Within PBEsol on r2SCAN+rVV10 geometries, an unsupported 5-cation-layer (111) slab cleaved from ferroelectric o-HfO2 (Pca21) (polarization along c, fluorine substituted for oxygen 2:1 on both surfaces, 2 O replaced per surface per 45 Å² cell) (remark: not checked against measurements; includes the effect of the field from its faces' net charge; it may have no barrier to the lower form; only metastable) is found to have an excess energy normalised to surface area, averaged over both sides, taking the crystal and free HF and H2O at 0 K as zero of 0.059 J m-2, an excess energy over the bulk monoclinic (P21/c) polymorph and free HF and H2O molecules at 0 K of 76.7 meV per cation and an energy of the exchange reaction between the bare film and HF, evolving H2O, per O replaced by 2 F (negative if exothermic) of -1.910 eV.